DFT-PBEsol gives In₆AlP₂As₅ (space group R3m, rhombohedral) an elastic stiffness constant C33 of 113.3 GPa, an elastic stiffness constant C44 of 25.54 GPa, a Poisson's ratio (Hill) of 0.292 and a Vickers hardness predicted by an empirical model of 4.404 GPa.